Calculated properties

InN2Y in C2/m, No. 12 was studied in r²SCAN, where its average nearest-neighbor distance at the 6-coordinate In site equals 2.383 Å.